Au4PtBa (space group Cmmm), at 1 GPa by hybrid DFT (HSE06) → calculated band gap 0.0 eV
PtZr3 (space group Pm-3n) by MS2 → calculated band gap 0.0 eV
InNa3I5Cl (space group P1) by DFT (r2SCAN) → calculated band gap 2.1 eV
GaAlSe3 (space group Cc) by hybrid DFT (HSE06) → calculated band gap 2.9 eV
MgB2C2 (space group Pnnm) by DFT (r2SCAN) → calculated band gap 1.6 eV
PdBa2H4 (space group I4/mmm) by vdW-DF-cx → calculated band gap 1.7 eV
CaNaAs (space group F-43m) by evGW0@r2SCAN → calculated band gap 2.8 eV
Mo2TiTaSi4 (space group Pm) by r2SCAN+rVV10 → calculated band gap 0.0 eV
Ga3Al2BP6 (space group Pmm2) by r2SCAN+D4 → calculated band gap 1.0 eV
PbSiGe2 (space group C2/m), +3% uniaxial strain along [010], other dimensions held by optPBE-vdW → calculated band gap 0.0 eV
AlPt5 (space group P-62m), on the lattice of Pt5In by hybrid DFT (HSE06) → calculated band gap 0.0 eV
Zr2HfS5Se (space group P3m1) by HISS → calculated band gap 1.5 eV